First-principles data

Task: estimate the r²SCAN+rVV10 result for the band of the symmetric C-H stretch of CH3 bonded to Al (one mode per cell) at the reacting site after the step O-SiMe3* + AlMe2(OiPr) → O-AlMe(OiPr)* + SiMe4 (earlier: SiMe3(NMe2) binds at O-H and loses NMe2 as HNMe2) on α-cristobalite SiO2(101) with 4.9 single silanols per nm² (1.6 nm² cell) (remark: not checked against measurements; the product may have lower forms).
Answer: infrared intensity (per cell, field normal to the surface) 2.2 km/mol

Q: What does r²SCAN+rVV10 give for the band of the C-H stretch of CH3 bonded to N (the 2nd highest in wavenumber of 3 such; one mode per cell) at the reacting site after the step N-H* + Hf(NMe2)4 → N-Hf(NMe2)3* + HNMe2 on amorphous Si3N4 with 4.3 NH2/nm² and 4.3 NH/nm² (1.2 nm² surface cell) (remark: not checked against measurements; one small patch, and a learned potential made the glass; the product may have lower forms)?
A: The infrared intensity (per cell, field normal to the surface) is 1.1 km/mol.